Simulation summary

- LaScSi2O7 [C2], at 4 GPa: PBE mean electron effective mass 2.36 electron masses
- monoclinic ordered Al₀.₅Ga₁.₅O₃ [Cm]: PBE mean electron effective mass 0.26 electron masses
- orthorhombic BN [Fmm2], under uniaxial strain of -2.4% in the [100] direction: rVV10 mean electron effective mass 0.47 electron masses
- orthorhombic ordered SnZr₀.₅Ti₀.₅O₃ [Pmm2], lattice fixed to that of Pb₂ZrTiO₆: PBEsol mean electron effective mass 0.32 electron masses
- cubic ordered CdSe₀.₂₅S₀.₇₅ [P4̄3m]: PBEsol+D3(BJ) mean electron effective mass 0.09 electron masses
- orthorhombic ordered AlP₀.₂₅As₀.₅Sb₀.₂₅ [Pmm2]: PBEsol mean electron effective mass 0.27 electron masses
- rhombohedral ScZnAlO₄ [R3m]: PBE mean electron effective mass 0.41 electron masses
- PtPdF8 [C2], -1% uniaxial strain along [100]: PBE (remark: doubtful: the k-points may have missed a band edge, or a crossing of bands) mean electron effective mass 3.78 electron masses
- monoclinic Al₃Nb₃N₈ [Pm]: PBEsol (remark: doubtful) mean electron effective mass 1.54 electron masses
- tetragonal PbZnO₂ [P4mm], under uniaxial strain of +1.2% in the [110] direction: rev-vdW-DF2 (remark: doubtful) mean electron effective mass 0.72 electron masses
- trigonal ordered Mg₀.₂₅Cd₀.₂₅Zn₀.₅S [P3m1]: PBEsol+D3(BJ) mean electron effective mass 0.17 electron masses
- monoclinic TiWO₅ [Pm], under biaxial strain of +2% in the (001) plane: PBEsol (remark: doubtful) mean electron effective mass 0.75 electron masses
- monoclinic InPS₂Te₂ [C2], under biaxial strain of -3% in the (001) plane: PBE+D3(BJ) mean electron effective mass 0.41 electron masses
- WMoO6 [P21]: PBE (remark: doubtful) mean electron effective mass 0.50 electron masses
- Li2S [P42/mnm]: GLLB-SC mean electron effective mass 0.51 electron masses
- TaNbO5 [P21/m]: PBE mean electron effective mass 0.65 electron masses
- Hf2ZrS2Se4, sheet, +0.75% uniaxial strain in its plane, at right angles to a shortest lattice vector: LDA (remark: doubtful) mean electron effective mass 0.40 electron masses
- Mg5CdO6 [C2/m], -0.75% biaxial strain in the (001) plane: PBE mean electron effective mass 0.33 electron masses
- SnGeO2 [P4/nmm]: rev-vdW-DF2 mean electron effective mass 0.29 electron masses
- 4H-SiC, +1.5% biaxial strain parallel to (0001), zero out-of-plane strain: PBE mean electron effective mass 0.35 electron masses [experiment: unstrained SiC (4H, P63mc): electron mass 0.36 m_e (300 K)]
- SrMg2CaH8 [P-3m1]: PBE mean electron effective mass 0.64 electron masses
- orthorhombic Bi₂Se₃ [Pnma], under biaxial strain of -4.5% in the (010) plane: PBE+D3(BJ) mean electron effective mass 0.20 electron masses [experiment: unstrained Bi2Se3 (R-3m): electron mass 0.155 m_e]
- trigonal Zn₆SSe₃Te₂ [P3m1], at p = 4.5 GPa: GLLB-SC mean electron effective mass 0.14 electron masses
- In2TeSe, sheet, +1% biaxial strain in its plane: r2SCAN mean electron effective mass 0.44 electron masses
- Mg2Cd6S3Se5 [Cm], -2% biaxial strain in the (001) plane: r2SCAN mean electron effective mass 0.15 electron masses
- monoclinic AlNbO₄ [C2/m], lattice fixed to that of GaNbO₄: SCAN mean electron effective mass 1.58 electron masses
- MgZrCSe [P3m1]: PBEsol mean electron effective mass 0.89 electron masses
- Al4TeSe2S [P3m1]: PBE+D3(BJ) mean electron effective mass 0.62 electron masses
- monoclinic ordered Sn₀.₅GeSi₁.₅N₄ [C2]: r2SCAN mean electron effective mass 0.32 electron masses
- rhombohedral TiSi₄C₅ [R3m], at p = 6 GPa: GFN1-xTB (tight binding) mean electron effective mass 2.19 electron masses
- orthorhombic PbHg₄S₅ [Imm2]: PBE+D3 mean electron effective mass 0.54 electron masses
- hexagonal ordered W₀.₅Mo₀.₅SSe [P6̄m2]: LDA mean electron effective mass 0.49 electron masses